Calculated properties

MACE-MPA-0 (machine-learned potential) gives SnGeSiO$_6$ (space group P312) a minimum optical phonon frequency ω$_{min}$ at the Γ point (imaginary modes negative) of 198.0 cm⁻¹.
LDA predicts that a (11$\bar{2}$0) slab of Cr$_2$AlC (space group R$\bar{3}$m) (t$_{film}$ = 5.6 Å) has a work function Φ of 4.03 eV.